According to DFT (r2SCAN), a Si dangling bond (backed by three Si, a model of the Pb1 centre) near the interface of Si4O5N2 on Si(001) (1.0 Å into the Si from interface 2, total charge +1, reaction: Si-H + H on an anion → bare Si + H2) (remark: one path at one site in one model; the H2 is bound to the site; the same calculation in HSE06 missed its lab check) has an initial-state energy relative to the isolated neutral dangling bond, gas-phase H2 and a hole at the Si valence-band maximum of -0.07 eV, an E(TS) w.r.t. isolated neutral DB + gas-phase H2 + hole at E_VBM(Si) of 0.42 eV and a final-state energy relative to the isolated neutral dangling bond, gas-phase H2 and a hole at the Si VBM of 0.29 eV.
At the HISS level, near-interface trivalent silicon (two Si back bonds, one O back bond), HfO2/SiO2 bilayer on Si(001) (0.6 Å into the Si from interface 1, the upper (001) face of Si against SiO2, total charge +1, reaction: Si-H + H in a bond of the channel → bare Si + H2) (remark: one path at one site in one model; the reactants have a lower arrangement; the same calculation in HSE06 missed its lab check) shows an initial-state energy relative to the isolated neutral dangling bond, gas-phase H2 and a hole at the Si valence-band maximum of -0.74 eV.
At the hybrid DFT (HSE06) level, a Si dangling bond (backed by two O and one Si) near the interface of SiO2 on Si(110) (1.4 Å into the amorphous SiO2 from interface 1, total charge +1, reaction: Si-H + H on an anion → bare Si + H2) (remark: one path at one site in one model; this method missed its lab check) shows an initial-state energy relative to the isolated neutral dangling bond, gas-phase H2 and a hole at the Si valence-band maximum of -0.79 eV, an E(TS) w.r.t. isolated neutral DB + gas-phase H2 + hole at E_VBM(Si) of -0.34 eV and a final-state energy relative to the isolated neutral dangling bond, gas-phase H2 and a hole at the Si VBM of -0.67 eV.